Compound	Space group	Case	Method	Calculated smallest direct gap [eV]
BaPb2O3	Imma	on the lattice of BaSn2O3	HLE16	2.551